Calculated properties

r2SCAN on HSE06 geometries run on AlN, vacancy-hafnium pair (V_Al–Hf_Al), charge -1, spin 1/2, about C1 symmetry, nucleus: Al with 4 N at 1.87 to 1.89 Å, 1.87 Å from the atom with the most spin (remark: the isotropic part lacks core polarization) finished: isotropic ²⁷Al hyperfine coupling a = -29.5 MHz, axial ²⁷Al hyperfine coupling b (A∥ = a + 2b) = 1.10 MHz